Tl₃AsSe₂S (Cm) by DFT-PBEsol => average volume per atom 27.1 A^3/atom
InAl₃PAs₃ (Cm) by DFT-PBEsol => calculated direct gap Eg,dir 1.422 eV
KLaSn2O6 (P4/mmm), +4.5% shear strain between [110] and [001] by DFT-PBEsol => strain-induced change in total energy 6.459 meV/atom, shear stress τ 3.528 GPa
ZrO2 (P42/nmc), +1.12% shear strain between [110] and [001] by DFT-PBEsol => strain-induced change in total energy 0.139 meV/atom, shear stress τ 0.358 GPa
Mg₂GeSnN₄ (Pc) by PBE+D3(BJ) => electron band mass 0.20 m_0
Hf2S2SeTe (P3m1) by PBE+D3(BJ) => average volume per atom 23.9 A^3/atom
zincblende SiGe (F-43m), +2% uniaxial strain along [111] by DFT (LDA) => hole effective mass mh* harmonically averaged over directions 0.129 m_0, strain-induced change in total energy 4.405 meV/atom, applied uniaxial stress (σ > 0 for tension) 3.414 GPa
VNbN₂ (P-6m2) by optB88-vdW (remark: doubtful) => average DOS within approximately ±0.2 eV of the Fermi level 0.148 states/eV per atom